First-principles data

Ba(NH3)(OH)(H2O)6⁺ (aq), distorted square antiprismatic, singlet by ωB97M-V/SMD//B3LYP-D4 with no outer waters => intrinsic atomic orbital charge on Ba 1.84 e, intrinsic atomic orbital charge on the ammonia ligand 0.03 e, mean intrinsic atomic orbital charge per water ligand -0.03 e, intrinsic atomic orbital charge on the hydroxide ligand -0.71 e, intrinsic atomic orbital charge on the most positive H 0.424 e